H2S on pristine β-Mo2N-type tetragonal W2N(001), molecular adsorbate, areal density 0.68 nm⁻²; r2SCAN+rVV10 (remark: the clean slab may have lower forms; the surface is metastable, as it has a lower form; at best metastable, as a reacted form is lower in r2SCAN+rVV10; a bond of the surface opens); net Bader charge on the adsorbate: 0.02 e; work function change on adsorption: -0.22 eV